Within r2SCAN meta-GGA, S added to a threefold-coordinated C atom (bonded to three Si) near the interface of SiO2 with the polar surfaces of 4H-SiC (0.9 Å from the SiO2/4H-SiC(000-1) C-face interface (interface 2), on the 4H-SiC side) (remark: one site in one model; a lower structure may be missing; its depth differs with its charge; the same calculation in HSE06 missed its lab check) is found to have an E(+1/0) − E_V in terms of the 4H-SiC valence band edge of 0.29 eV and an E(0/-1) − E_V in terms of the 4H-SiC valence band edge of 1.74 eV.